Calculated properties

When the gas-phase reaction Hf(CH3O)3Cp + Si(OH)(CH3)(OSiH3)2 → Hf(OSi(CH3)(OSiH3)2)(CH3O)3 + CpH (second reactant: a molecular model of a silanol beside a methyl; surface modeled: a low-k organosilicate) is calculated with transition-state theory with Eckart tunneling on PBE0-D3(BJ)//ωB97X-D3(BJ) (remark: not checked against measurements; another of the model's groups binds in the highest saddle, which may lie too low), the log₁₀ of the second-order rate constant (cm³ molecule⁻¹ s⁻¹) in the infinite-pressure limit at 100 °C is -21.3, the log₁₀ of the second-order rate constant (cm³ molecule⁻¹ s⁻¹) in the infinite-pressure limit at 200 °C is -20.7, the log₁₀ of the second-order rate constant (cm³ molecule⁻¹ s⁻¹) in the infinite-pressure limit at 300 °C is -20.3 and the log₁₀ of the second-order rate constant (cm³ molecule⁻¹ s⁻¹) in the infinite-pressure limit at 400 °C is -20.0.

When the gas-phase reaction HfCp2Cl2 + SiH3OH → Hf(OSiH3)CpCl2 + CpH (second reactant: a molecular model of a lone silanol, in its smallest model; surface modeled: silica) is calculated with transition-state theory with Eckart tunneling on PW6B95-D3(BJ)//ωB97X-D3(BJ) (remark: not checked against measurements; part of the path wasn't followed, so the barrier may be higher), the log₁₀ of the second-order rate constant (cm³ molecule⁻¹ s⁻¹) in the infinite-pressure limit at 100 °C is -24.3, the log₁₀ of the second-order rate constant (cm³ molecule⁻¹ s⁻¹) in the infinite-pressure limit at 200 °C is -22.5, the log₁₀ of the second-order rate constant (cm³ molecule⁻¹ s⁻¹) in the infinite-pressure limit at 300 °C is -21.2 and the log₁₀ of the second-order rate constant (cm³ molecule⁻¹ s⁻¹) in the infinite-pressure limit at 400 °C is -20.3.